Crystal; Space group; Theory; Remark; Calculated band gap [eV]; lab value
trigonal Ca2Ga2As2S; P-3m1, #164; DFT-r2SCAN; -; 0.90; -
orthorhombic ScSbO4; Cmmm, #65; DFT-HSE06; -; 3.54; -
LiInSnTe4; I-4; DFT-HSE06; -; 1.54; -
rhombohedral La2TeI2; R-3m, #166; vdW-DF3-opt2; -; 0.00; -
triclinic Be2GeO4; P-1, #2; DFT-HSE06; -; 5.50; -
titanite-type CaTiGeO5; P2_1/c, #14; DFT-HSE06; -; 4.61; -
hexagonal YRhTe; P6_3mc, #186; DFT-HSE06; -; 0.00; -
cubic ordered LiCd0.75Zn0.25P; P-43m, #215; DFT-HSE06; -; 1.65; -
orthorhombic Pr3Ga5O12; Pmc2_1, #26; DFT-HSE06; 4f levels left out; 3.86; -
triclinic Y3CuO6; P-1, #2; r2SCANh; -; 2.00; -
Pb2SnCl6; P-62m; DFT-HSE06; -; 3.00; -
orthorhombic Rb2Cu2GeS4; C222, #21; rev-vdW-DF2; -; 0.76; -
orthorhombic SbO2(OH); Fdd2, #43; G0W0 with spin-orbit coupling; -; 4.20; -
hexagonal BaYbIn2Sn2; P-6m2, #187; DFT-r2SCAN; -; 0.00; -
cubic ScN; -; DFT-HSE06; -; 0.91; band gap = 0.9 eV
monoclinic RbSbB2O6; Cc, #9; G0W0 with spin-orbit coupling; -; 6.02; -
orthorhombic La3AlS6; Pnn2, #34; DFT-HSE06; -; 1.69; -
tetragonal KHBr2; P4/mbm, #127; G0W0 with spin-orbit coupling; -; 7.02; -
monoclinic Nd8Ti8O19Se9; Pm, #6; DFT-r2SCAN; 4f levels left out; 0.67; -
Ga2Al4Si5P5; R3m; DFT-r2SCAN; -; 0.00; -
trigonal CsC4Bi; P-3m1, #164; DFT-PBEsol; -; 0.00; CsC4Bi (β): band gap = 0 eV (a metal, no gap)
hexagonal ScVNi3Pt3; P6_3/mmc, #194; DFT-r2SCAN; -; 0.00; -
tetragonal CsHBr2; P4/mmm, #123; DFT-PBEsol; -; 4.13; -
cubic HgAl2O4; Fd-3m, #227; DD-r2SCANH with spin-orbit coupling; -; 3.80; -
triclinic VReO6; P1, #1; r2SCANh; -; 2.29; -
hexagonal Sr4NiPdCu2; P-6m2, #187; DFT-r2SCAN; -; 0.00; -
Rb2AgPdCl5; P4/mmm; an optimally tuned hybrid with spin-orbit coupling; -; 2.71; -
tetragonal Sr4SiAs4; I-42m, #121; DFT-HSE06; -; 1.34; -
tetragonal LiTlTe; P4/nmm, #129; DFT-HSE06; -; 1.33; -
tetragonal BaPr2ZnS5; I4/mcm, #140; DFT-HSE06; 4f levels left out; 2.09; -
tetragonal MgIn2S4; I-4, #82; DFT-HSE06; -; 3.03; -
triclinic HgZnAsO4; P-1, #2; DFT-HSE06; -; 3.43; -